Computed values

* Y5Bi4S (I4/m, No. 87): SOGGA (remark: doubtful: it includes the strain energy of another functional's geometry) formation energy -1.11 eV atom⁻¹
* orthorhombic HgO, iron-for-mercury substitution, 1/16 substitution: rVV10 (remark: doubtful: the moment doesn't fit the electron count, so bands are partly filled on this k-mesh) total magnetic moment per cell 4.857 Bohr magnetons, largest single-site spin moment (m_max) 3.535 Bohr magnetons